Computed values

trigonal AsAuSn (space group P3m1) was studied in PBEsol (remark: without LO-TO splitting), where its maximum zone-center phonon frequency (no LO-TO splitting) equals 136 cm-1.

monoclinic Ba2LaO6Ta (space group C2/m) (-3% (001) biaxial strain) was studied in r2SCAN+D3(BJ) (remark: without LO-TO splitting), where its maximum zone-center phonon frequency (no LO-TO splitting) equals 807 cm-1.